Calculated properties

IrPd4Al5 in P4/mmm was studied in r2SCAN, where its states at the Fermi level equals 0.27 per eV per atom.
Within r2SCAN, Ag5As in Cm is found to have a colour CIELAB (L*) of 87, a colour CIELAB (a*) of -1, a colour CIELAB (b*) of 5 and a colour CIELAB (C*) of 5.
Within r2SCAN, IrRuBaSi2 in I-4m2 is found to have a permittivity at 633 nm (ε1) of 3.7 and a permittivity at 633 nm (ε2) of 12.
Within r2SCAN+rVV10, MnSe2O8 in C2/m is found to have a mean field temperature of 31 K, a Curie Weiss temperature of -31 K, a magnon bandwidth of 5.4 meV, a fastest magnon speed of 3.8 km/s and a slowest magnon speed of 0.45 km/s.
Within r2SCAN+U, V2MgO4 in P-1 is found to have a bulk over shear modulus of 1.75, a longitudinal sound speed of 7.82 km/s, a transverse sound speed of 4.45 km/s, a mean sound speed of 4.95 km/s, a Debye temperature of 673 K and a minimum lattice thermal conductivity of 1.9 W/(m K).
Within r2SCAN+U shifted to the HSE06 gap, InMnO3 in P6_3/mmc is found to have a refractive index at 589 nm (across c) of 2.48 and a refractive index at 589 nm (along c) of 2.29.
BaBiBF10 in Pnma was studied in HSE06, where its theoretical band gap equals 4.91 eV.
Within r2SCAN, ZnAl2 in P-3m1 is found to have a quadrupole coupling size (Al) of 1.04 MHz and a highest NQR line (Al) of 0.311 MHz.